First-principles data

- Mg2PdIn2 [P4/mmm], compare: mixture: LDA volume in LDA 19.39 Å³ per atom, formation energy in LDA -0.366 eV per atom
- rhodium oxyhydroxide (RhO(OH)) [R3m], compare: structure: LDA volume in LDA 8.84 Å³ per atom, formation energy in LDA -1.146 eV per atom
- NbNi5Ga4 [P6_3/mmc], compare: mixture: LDA volume in LDA 12.04 Å³ per atom, formation energy in LDA -0.426 eV per atom
- SrPd2Ga2 [I4/mmm], compare: mixture: LDA volume in LDA 18.79 Å³ per atom, formation energy in LDA -0.731 eV per atom